Computed values

According to r2SCAN meta-GGA, silver tetrafluoroaurate(100) (I4/mcm) has a specific surface energy of 0.25 J m-2. According to r²SCAN+rVV10, Au6K4S5 (P-62c) has an enthalpy of formation of -0.70 eV atom⁻¹. According to r2SCAN meta-GGA, Hg2Mg3Se5 (I-4m2) has a max. k_t² of 1.0 %, a piezoelectric charge coefficient d33 along the direction of its maximum of 6.1 pC/N, a maximum longitudinal piezoelectric stress coefficient of 0.29 C/m2, a maximum effective transverse piezoelectric coefficient e31,f of 0.27 C/m2, a g33,max of 57.6 mV m/N and a (e31,f²/ε)_max of 0.8 GPa. According to r²SCAN+rVV10, CrFLiO4P (P-1) has a volume per atom of 10.4 Å³/atom. According to r2SCAN meta-GGA, NiPt2Sc4 (I4/mmm) (remark: the magnetic order is undecided) has a net magnetization of 0.00 μ_B/atom. At the r2SCAN meta-GGA level, Cd5STe4 (R3m) shows a modulus of rigidity of 14 GPa and a Young's modulus (Y) of 39 GPa. According to r²SCAN, quasi-harmonic to first order, gamma-Ca2SiO4 (Pnma) has an αV/3 at 300 K (r2SCAN) of 7.9 ppm/K, a mean linear CTE (300–1000 K, r2SCAN) of 9.4 ppm/K, a Grüneisen γ (300 K, r²SCAN) of 1.04 and a r2SCAN thermal pressure coefficient at 300 K of 2.25 MPa/K. Experiment gives Ca2SiO4 (β, P21/c) a linear thermal expansion coefficient of 14.36 10⁻⁶/K (298 to 1273 K). According to r2SCAN meta-GGA, RaS3V (Cmc2_1) has a TDDFT absorption depth at 30.4 nm of 110.1 nm, a TDDFT absorption depth at 58.4 nm of 8.5 nm, a reflectance at a wavelength of 30.4 nm from time-dependent density functional theory of 0.19 % and a reflectance at a wavelength of 58.4 nm from time-dependent density functional theory of 23.8 %. According to r²SCAN+rVV10, Ca2Cu2HfS5 (C2/m) has a net magnetization of 0.00 μ_B/atom. According to HSE06 with independent particles, at long wavelengths, La2MgMnO6 (R-3) has a static birefringence Δn (HSE06, IPA) of 0.035 and a n(0) (HSE06, IPA) of 2.15. At the r2SCAN meta-GGA level, TaMo4 (I4/m) shows a K0 of 261 GPa. At the DFT (PBEsol) level, B2La5N4O2 (C2/m) shows an enthalpy of formation of -1.92 eV atom⁻¹.